Calculated properties

LuSeS in P4/nmm was studied in r²SCAN, for the best-conducting or the mean polarisation, where its lowest plasmon energy ħω_p (highest-conductivity or averaged polarization) equals 2.60 eV.
Within PBEsol, for the best-conducting or the mean polarisation, RhTe in Pm-3m (wavelength: 633, thickness: 10) is found to have a lowest plasmon energy ħω_p (highest-conductivity or averaged polarization) of 7.47 eV.
Hg4Mg5Sb in P4/mmm (wavelength: 633, thickness: 10) was studied in PBEsol, for the best-conducting or the mean polarisation, where its lowest plasmon energy ħω_p (highest-conductivity or averaged polarization) equals 9.89 eV.
Within r²SCAN, for the best-conducting or the mean polarisation, B20 NiSi in P213 (remark: above a zero of ε1 at 0.72 eV that is too damped to count) is found to have a lowest plasmon energy ħω_p (highest-conductivity or averaged polarization) of 21.38 eV.
Zr2InN in P63/mmc was studied in r²SCAN+rVV10, for the best-conducting or the mean polarisation, where its lowest plasmon energy ħω_p (highest-conductivity or averaged polarization) equals 14.56 eV.
Sn3Ba in Pm-3m (wavelength: 532, thickness: 10) was studied in PBE, for the best-conducting or the mean polarisation, where its lowest plasmon energy ħω_p (highest-conductivity or averaged polarization) equals 12.01 eV.
Within r²SCAN, for the best-conducting or the mean polarisation, Nb2CS2 in R-3m is found to have a lowest plasmon energy ħω_p (highest-conductivity or averaged polarization) of 22.18 eV.
CuMgGe in P4/nmm (wavelength: 300, thickness: 10) was studied in PBEsol, for the best-conducting or the mean polarisation, where its lowest plasmon energy ħω_p (highest-conductivity or averaged polarization) equals 2.00 eV.
Within PBEsol, for the best-conducting or the mean polarisation, InPt2Y in Fm-3m (wavelength: 633, thickness: 10) (remark: above a zero of ε1 at 2.46 eV that is too damped to count) is found to have a lowest plasmon energy ħω_p (highest-conductivity or averaged polarization) of 11.95 eV.
Within r²SCAN, for the best-conducting or the mean polarisation, CaAgZn in Pnma (remark: above a zero of ε1 at 4.37 eV that is too damped to count) is found to have a lowest plasmon energy ħω_p (highest-conductivity or averaged polarization) of 9.09 eV.
Hf2MgN3 in P-3m1 (wavelength: 633, thickness: 10) was studied in PBEsol, for the best-conducting or the mean polarisation, where its lowest plasmon energy ħω_p (highest-conductivity or averaged polarization) equals 1.54 eV and its photon energy at which the imaginary part of the interband dielectric function reaches 1 (highest-conductivity polarization or polarization average) equals 1.53 eV.
Ca2Mg2Cd in I4/mmm was studied in r²SCAN, for the best-conducting or the mean polarisation, where its lowest plasmon energy ħω_p (highest-conductivity or averaged polarization) equals 9.72 eV.
Within r²SCAN+rVV10, for the best-conducting or the mean polarisation, KCu2Hg4 in P4/mmm is found to have a lowest plasmon energy ħω_p (highest-conductivity or averaged polarization) of 6.86 eV.
Within r²SCAN, for the best-conducting or the mean polarisation, Cu3GaS4 in I-42m is found to have a lowest plasmon energy ħω_p (highest-conductivity or averaged polarization) of 1.94 eV.
Within r²SCAN, for the best-conducting or the mean polarisation, CuKTe2 in P4/nmm (wavelength: 520, thickness: 10) is found to have a lowest plasmon energy ħω_p (highest-conductivity or averaged polarization) of 2.88 eV.
Al2Li in I4/mmm (wavelength: 633, thickness: 10) was studied in PBEsol, for the best-conducting or the mean polarisation (remark: above a zero of ε1 at 1.50 eV that is too damped to count), where its lowest plasmon energy ħω_p (highest-conductivity or averaged polarization) equals 13.63 eV.